formula, space group, system, functional, result
Cd2SSe, R3m, +5.4% shear strain between [11-20] and [0001], HSE06@PBE, calculated bandgap 1.35 eV
VPdTe2S2, P2/m, -, DFT (r2SCAN), density 5.917 g/cc; avg. NN distance r_NN 2.453 Å; lattice constant a 5.903 Å; cell length b 3.544 Å; length of lattice vector c 6.395 Å; angle between the a and c axes of the conventional cell 90.09 degrees